Calculated properties

Task: estimate the GAM result for the Sc-Pt-Al-Ga compound Sc₆Pt₄AlGa (C2/m, monoclinic) (remark: doubtful: it includes the strain energy of another functional's geometry).
Answer: energy of mixing from Sc3Pt2Al and Sc3Pt2Ga in the Immm structure -0.873 meV/atom